| Crystal | Symmetry | Theory | Result |
|---|---|---|---|
| Cs$_4$HClBr$_2$ | P2/m, monoclinic | GGA-PBEsol | volume per atom 41.8 Å3/atom |
| intermetallic AuLi$_4$ | I4/m, tetragonal | r²SCAN | ΔH$_f$ -0.32 eV/atom |